DFT results

[PBE+D3(BJ)] W₂S₃Se (Pm), 2D sheet, number of layers: 2: mean nearest-neighbour distance = 2.429 Å, thickness between the outermost atoms = 9.472 Å, average spacing between adjacent layers = 6.164 Å
[DFT-PBE] corundum-type Ti₂O₃ (R3̄c), (0001) surface, slab thickness = 9.3 Å: mean nearest-neighbour distance = 1.947 Å, slab thickness between the outermost nuclei = 8.014 Å, shortest interatomic distance = 1.835 Å